DFT results

r²SCAN run on La2CuSi (Amm2) finished: real relative permittivity (n² − k²) at 633 nm = 3.1, imaginary part of the dielectric function at 633 nm = 19